Formula, Space group, Case, Theory, Remark, Calculated bandgap [eV], observed
Sb3As, R-3m, +3% biaxial strain in the (0001) plane, GGA-PBE, -, 0.0, -
SrNiO2, Cmcm, spins ferromagnetic, r²SCAN, doubtful: the gap is so narrow that the bands may be crossed or inverted, 0.1, -
β-cristobalite SiO2, I-42d, -, GGA-PBE, -, 5.7, "SiO2 (quartz, P3121): band gap 9.0 eV (approximate)"
NbV2Si6, C222, at 6 GPa, LDA (VWN), -, 0.0, -
KLaZrTiO6, I-4, +1.5% biaxial strain in the (001) plane, GGA-PBEsol, -, 2.5, -
VWC2, Pmm2, on the lattice of TaWC2, GGA-PBEsol, -, 0.0, -
CdHgV2O7, C2, -, LDA, -, 2.0, -
Cd2HgS2Se, P3m1, "+1.6% biaxial strain in the (0001) plane, other dimensions held", GGA-PBEsol, doubtful: the gap is so narrow that the bands may be crossed or inverted, 0.1, -
ordered MgZr0.5Ti0.5O3, R3, -, optB86b-vdW+U, -, 3.7, -
SnZrS4, P3m1, -, HSE06@PBE, -, 1.9, -
Zn2In2O5, -, "sheet, on the lattice of Cd2In2O5", RPBE, -, 1.4, -
CdSnO2, -, sheet, GGA-PBE, -, 1.7, -